Calculated properties

With PBEsol, we obtain for Li_C in C₂N₄Si in #224 (1/16 substitution) a total spin moment per cell of 3 μ_B and a largest atomic spin magnetic moment of 0.862 μ_B.
With HSE06, we obtain for Tl substituting for In (next to 4 P) in AgIn3P2Se2 in P-4m2 (1 in 12) a calculated width of the largest electronic gap close to EF of 0.837 eV and a calculated E_LUMO − E_HOMO of 0.837 eV.